Simulation summary

HSE06 hybrid DFT predicts that LaCuO3 [R-3c] (-1.5% biaxial strain in the (10-10) plane) has an energy relative to the unstrained structure of -27.84 meV atom⁻¹ and a ⟨σ∥⟩ (tension positive) of -6.324 GPa. PET-OMAD-S+D3(BJ) (machine-learned potential) gives zinc-blende InSb [F-43m] (+2% uniaxial strain along [110], other dimensions held) an energy relative to the unstrained structure of 2.753 meV atom⁻¹ and a uniaxial stress σ (positive in tension) of 1.420 GPa. PBEsol+D3(BJ) gives ZnCdSn₃O₈ [Cm, #8] ([010] axis strained uniaxially by +1%) an energy relative to the unstrained structure of 0.903 meV atom⁻¹ and a uniaxial stress σ (positive in tension) of 2.216 GPa. DFT (PBEsol) predicts that In₂GaAsSb₂ [P3m1, #156] (-1.5% (0001) biaxial strain) has an energy relative to the unstrained structure of 4.405 meV atom⁻¹ and a ⟨σ∥⟩ (tension positive) of -1.597 GPa. DFT (PBEsol) predicts that ScIn3AlN5 [R3m] (+1% uniaxial strain along [1-100]) has an energy relative to the unstrained structure of 0.684 meV atom⁻¹ and a uniaxial stress σ (positive in tension) of 1.553 GPa. r2SCAN meta-GGA predicts that BaGeAs₂O₈ [C2/m, #12] (-3% biaxial strain in (001), no Poisson relaxation) has an energy relative to the unstrained structure of 18.72 meV atom⁻¹ and a ⟨σ∥⟩ (tension positive) of -7.587 GPa. Stillinger-Weber (force field) predicts that CdHg₅Te₆ [P3m1, #156] (under uniaxial strain of +1.6% in the [0001] direction, other dimensions fixed) has an energy relative to the unstrained structure of 1.776 meV atom⁻¹ and a uniaxial stress σ (positive in tension) of 1.050 GPa. PET-OMat-S (machine-learned potential) gives In4Al2PSb5 [P3m1] (+3% biaxial strain in the (0001) plane, other dimensions held) an energy relative to the unstrained structure of 17.33 meV atom⁻¹ and a ⟨σ∥⟩ (tension positive) of 2.648 GPa.